First-principles data

When one Cr atom on free-standing monolayer 1H-WS2 with O in place of one S of the upper face is calculated with RPBE on r2SCAN+rVV10 geometries (remark: the same calculation in r2SCAN+rVV10 missed its lab check; the path crosses beside the opening), the energy of the transition state for crossing the sheet, with the free atom as zero is 2.67 eV and the energy of the penetration transition state referenced to the adatom on the pristine sheet is 3.21 eV.
When one H atom on free-standing monolayer h-BN with a divacancy is calculated with r2SCAN+rVV10 (remark: not checked against measurements; roughly relaxed, and needn't be a minimum or a saddle), the energy relative to the free atom (held at the neck of the widest channel) is -2.90 eV.
We ran HSE06+rVV10 on r2SCAN+rVV10 geometries on Bi adatom on freestanding 1T-PtSe2 (monolayer) with an isolated Pt vacancy (remark: the same calculation in r2SCAN+rVV10 missed its lab check) and found that its energy of the transition state for crossing the sheet, with the free atom as zero is -0.51 eV and its energy of the penetration transition state referenced to the adatom on the pristine sheet is 0.51 eV.
We ran r2SCAN+rVV10 on one Ni atom on free-standing monolayer 1H-MoS2 with Nb in place of one Mo (remark: this method missed its lab check; the path crosses beside the opening) and found that its energy of the transition state for crossing the sheet, with the free atom as zero is -0.46 eV, its saddle-point energy for Ni permeation through the sheet, relative to bulk Ni is 4.39 eV and its energy of the penetration transition state referenced to the adatom on the pristine sheet is 2.81 eV.